Computed values

Formula, Symmetry, Theory, Lattice constant a [Å], Lattice constant c [Å]
ordered W0.5Mo0.5Si2, #123, PBEsol, 3.200, 7.828